Calculated properties

| Formula | Space group | Functional | Calculated E_gap [eV] | measured |
|---|---|---|---|---|
| cubic MnSe (manganese selenide) | Fm3̄m, cubic | GGA-PBE | 0.00 | MnSe (NaCl type, Fm-3m): band gap = 2.5 eV |